Simulation summary

Compound; Symmetry; Functional; Atomic volume [Å³ per atom]
triclinic ScAl5As5Se; P1, triclinic; SOGGA; 18.4